DFT results

Q: What does HSE06 hybrid DFT give for the (010) surface of La2CoAg in P21/m (11.1 Å film)?
A: The work function is 2.63 eV.

Task: estimate the GAM result for neutral V$_{Ge}$ (site 5 of 5) in rhombohedral Ge$_{13}$Si in R3 (Si-rich case, periodic cell with 42 atoms) (remark: doubtful: it includes the strain energy of another functional's geometry).
Answer: energy of formation 2.31 eV

Task: estimate the HSE12s result for orthorhombic Nb$_{24}$Te$_7$Br in Cmmm (distant pair).
Answer: electronic density of states near the Fermi level (within about 0.4 eV) 0.479 states/eV per atom

Task: estimate the HSE12s result for Hf substituting for Zr (13-fold site) in Zr5Ru in C2/m (1 in 30).
Answer: electronic density of states near the Fermi level (within about 0.4 eV) 0.884 states/eV per atom

Q: What does HSE06 hybrid DFT give for P$_{C}$ (next to 6 W) in hexagonal Hf$_2$W$_2$C$_3$Si in P6$_3$/mmc (doped with 16.7% phosphorus)?
A: The electronic density of states near the Fermi level (within about 0.4 eV) is 0.304 states/eV per atom.

Task: estimate the r2SCAN meta-GGA result for Bi$_{Te}$ (site 1 of 3) in orthorhombic ordered Hg$_{0.25}$Zn$_{0.75}$Te in Pmn2$_1$ (1 out of 16).
Answer: a-axis length 8.754 angstrom, b lattice parameter 7.626 angstrom, unit cell dimension c 7.244 angstrom, doped-site bond distance d$_{avg}$, averaged over the 4 nearest neighbours 2.695 angstrom and volumetric strain based on volume per atom 0.334 %

Task: estimate the GGA-PBEsol result for hexagonal Ba$_3$ZrRu$_2$O$_9$ in P6$_3$/mmc.
Answer: electronic density of states near the Fermi level (within about 0.4 eV) 0.474 states/eV per atom

Q: What does SG4 give for Y2Se3 in Fddd?
A: The calculated E$_g$ (direct) is 1.312 eV.

Q: What does GGA-PBEsol give for tetragonal Ti$_4$NbGa$_3$ in I4/mcm?
A: The a-axis length is 10.11 angstrom, the unit cell dimension c is 4.992 angstrom, the ρ is 6.422 g/cm³, the mean distance to the closest neighbouring atom is 2.613 angstrom and the shortest interatomic distance is 2.496 angstrom.

Task: estimate the GGA-PBEsol result for tetragonal Zr$_4$InGe in P4/mcc.
Answer: heat of formation -0.50 eV/atom

Task: estimate the r²SCAN+SOC result for monoclinic Au$_3$In$_2$Sb in C2/m (remark: doubtful).
Answer: electronic density of states near the Fermi level (within about 0.4 eV) 0.370 states/eV per atom

Q: What does GGA-PBEsol give for a tetragonal CoPtNi$_2$Al$_2$(110) slab in P4mm (t$_{film}$ = 6.0 Å)?
A: The surface energy σ is 1.99 J m⁻².